First-principles data

At the HSE06+D3 level, an ultrathin sheet of rhombohedral SrMgBiI (No. 166) (2-layer) shows a mean nearest-neighbour distance of 3.102 Å, a height difference Δz between the highest and lowest atoms of 26.50 Å and a mean interlayer d-spacing of 14.97 Å.

According to GGA-PBEsol, a neutral titanium antisite on the tungsten site (Ti_W) in orthorhombic TiWB₂ (No. 38) (28-atom supercell, referenced to the pure elements) has an E_f of -0.64 eV.

According to r²SCAN, monoclinic BaH₂Sn₂O₄ (No. 11) has an a of 7.243 Å, a b lattice parameter of 5.776 Å and a c of 7.610 Å.

According to HISS+SOC, tetragonal NbTe₄ (1 0 0) (No. 124) (slab thickness = 13.0 Å) has a surface energy σ of 0.12 J/m2.

According to r2SCAN+rVV10, a neutral indium antisite on the palladium site (In_Pd) in rhombohedral Sc₄RhPd₂In (No. 166) (32-site supercell) has a D(E) averaged from about 0.4 eV below to about 0.4 eV above EF of 0.590 states/eV per atom.

At the PET-MAD-S 1.6 (machine-learned potential) level, trigonal RaAlSiH (No. 156) shows a cell volume per atom of 23.3 Å^3/atom.

At the r2SCAN+rVV10 level, tetragonal TiVC (No. 119) shows a cell volume per atom of 12.1 Å^3/atom.

According to r²SCAN, a neutral vacant molybdenum site (Va_Mo) in monoclinic Ta₃W₂Mo (No. 6) (36-site supercell) has a D(E) averaged from about 0.4 eV below to about 0.4 eV above EF of 0.783 states/eV per atom.

At the GGA-PBEsol level, rhombohedral La₂BiS (No. 166) (remark: without LO-TO splitting) shows a top zone-centre optical mode of 221 cm^-1.

At the GGA-PBEsol level, Cr4Cu2CN (Pmm2) shows a net magnetic moment μ of 0.01 μ_B/atom.

According to r²SCAN, substitutional antimony on the palladium site (Sb_Pd) in B2 PdCu (No. 221) (substituted fraction x = 1/16) has an a of 2.992 Å, an avg. dopant–NN distance (8 neighbors) of 2.657 Å and a relative change in volume per atom of 1.194 %.

According to HLE17, Ir2Rh (P4/mmm) has a D(E) averaged from about 0.4 eV below to about 0.4 eV above EF of 1.268 states/eV per atom.